First-principles data

[DFT-r2SCAN] O vacancy–H complex near the amorphous Al2O3/bixbyite In2O3(001) interface, at a depth of 4.7 Å from interface 1 in bixbyite In2O3 (remark: one site in one model; shallow levels aren't counted; the passivant doesn't stay bonded at the defect; its depth differs with its charge): most stable charge state for EF at the bixbyite In2O3 VBM = 3 e, ground-state defect charge q for εF at the conduction-band minimum of In2O3 (bixbyite) = 1 e
[HSE06 on r²SCAN geometries] amorphous In-Ga-O with In:Ga = 1:1, H atom (of a hydroxyl; nearest O at 0.971 and 2.23 Å; its O has Ga at 1.95 Å (which has 5 O), In at 2.09 Å (6 O), In at 2.49 Å (6 O)) at interstitial H (charge +1; as a hydroxyl; nearest metals Ga at 2.5 Å, Ga at 2.6 Å, In at 2.7 Å, In at 3.0 Å and In at 3.0 Å) (remark: such values missed their lab check, which had only other elements; a learned potential made the glass): ²H C_Q = 0.277 MHz, quadrupolar asymmetry parameter ηQ = 0.06
[DFT-HSE06] Ti8C5 (R-3m, rhombohedral), r2SCAN lattice parameters and atomic positions: areal ballistic conductance for transport normal to the (0001) plane = 0.196 ×10¹⁵ S/m², areal ballistic conductance for transport normal to the (10-10) plane = 0.219 ×10¹⁵ S/m², areal ballistic conductance for transport normal to the (11-20) plane = 0.214 ×10¹⁵ S/m², areal ballistic conductance for transport normal to the (10-11) plane = 0.219 ×10¹⁵ S/m²
[r²SCAN ΔSCF on r²SCAN+rVV10 geometries] clean C54 TiSi2(001) surface, N atom (bonded to 2 Si and 3 Ti of the surface) of reacted NF3 (split into N (on Si and Ti), F (on Si) and 2 × F (on Ti)), adsorption density 0.64 nm⁻² (remark: its lab check passed, but had no case like this; the thin slab distorts; the surface is metastable, as it has a lower form; other products may be lower): N 1s core-level binding energy relative to EF (calibrated against one experimental peak) = 397.48 eV
[ωB97M-V//PBE0-D3(BJ)] gas-phase reaction PH3 → PH + H2 (remark: not checked against measurements): reaction enthalpy change, ΔH_rxn (298 K) = 241.2 kJ mol⁻¹, Gibbs energy change on reaction at 298 K and 1 bar = 207 kJ mol⁻¹, Gibbs energy change on reaction at 500 K and 1 bar = 182 kJ mol⁻¹, Gibbs energy change on reaction at 700 K and 1 bar = 157 kJ mol⁻¹
[PBE0-D3(BJ)/SMD//B3LYP-D4 with no outer waters] aqueous conversion of [Ce(OH)2(H2O)5]⁺ (distorted capped trigonal prismatic, doublet) to [Ce(OH)2(H2O)3]⁺ (square pyramidal, doublet), mass-balanced with liquid-phase water (remark: not checked against measurements): standard free energy change ΔG° at 25 °C = -6.5 kJ mol⁻¹
[transition-state theory on r²SCAN+rVV10 (no better than guessing on published processes)] pristine Mo(110) compared with an amorphous Si3N4 surface carrying 4.3 NH2 and 4.3 NH groups per nm², initial uptake of MoCl5 after the inhibitor acetylacetone (enol) (100 Pa; a layer with a one-molecule gap in each cell wherever it stays), precursor partial pressure 10 Pa (remark: this method missed its lab check on sticking probabilities; first steps on ideal surfaces, not a film's selectivity; one patch of a glass that a learned potential made; the slab has a lower form; this approach missed its lab check on selectivity; uptake on Mo(110) may be too high; uptake on Si3N4 may be too high): log10 uptake rate on Mo(110) minus log10 uptake rate on Si3N4 at 250 °C = 0.0, log10 uptake rate on Mo(110) minus log10 uptake rate on Si3N4 at 400 °C = 0.1, log10 uptake rate on Mo(110) minus log10 uptake rate on Si3N4 at 550 °C = 7.1
[DFT-r2SCAN] interstitial N at the coincidence interface of C54 TiSi2(001) with bcc Ta(110), one solute atom per 1.18 nm², matched at 6:15 surface cells, rotated by 10.7°, Ta strained by 1.6% and 0.2%, with a the shortest axis and c the longest (remark: this method missed its lab check; an idealized interface, with no sites tried inside the Ta; the conductor would break within itself first): solute-induced change in the work of separation per solute atom in the Rice-Wang model, solute on the Ta side after fracture (negative = embrittling) = -0.61 eV, change in work of separation per unit area (solute on the Ta fracture surface) = -0.08 J m-2